gas-phase oxidative-addition pathway from Pt(CH₃)₂(CO) + Cl₂ to Pt(CH₃)₂Cl₂(CO) | PBE0-D3(BJ) on a saddle from the learned potential OrbMol-v2 (remark: not checked against measurements; DFT didn't confirm this saddle) | transition-state electronic energy relative to the separated reactants (singlet path): 10.3 kJ/mol
metathesis reaction Mo(CH₂CHCH₂)₄ + AlH₃ → MoH(CH₂CHCH₂)₃ + AlH₂(CH₂CHCH₂) in the gas phase | PBE0-D3(BJ) on a saddle from the learned potential OrbMol-v2 (remark: not checked against measurements; DFT didn't confirm this saddle) | transition-state electronic energy relative to the separated reactants (singlet path, step 2 of 2): -52.5 kJ/mol
metathesis reaction NbI₅ + Al(C₂H₅)₃ → Nb(C₂H₅)I₄ + Al(C₂H₅)₂I in the gas phase | PBE0-D3(BJ) on a saddle from the learned potential OrbMol-v2 (remark: not checked against measurements; DFT didn't confirm this saddle) | transition-state electronic energy relative to the separated reactants (singlet path, step 2 of 2): -69.1 kJ/mol
gas-phase oxidative-addition pathway from Ru(C₆H₆) + HF to RuH(C₆H₆)F | PBE0-D3(BJ) on a saddle from the learned potential OrbMol-v2 (remark: not checked against measurements; DFT didn't confirm this saddle) | transition-state electronic energy relative to the separated reactants (singlet path): 44.8 kJ/mol
gas-phase oxidative-addition pathway from RuCl₂(CO)₂ + HI to RuHCl₂I(CO)₂ | PW6B95-D3(BJ) on a saddle from the learned potential OrbMol-v2 (remark: not checked against measurements; DFT didn't confirm this saddle) | transition-state electronic energy relative to the separated reactants (singlet path, step 2 of 2): 32.8 kJ/mol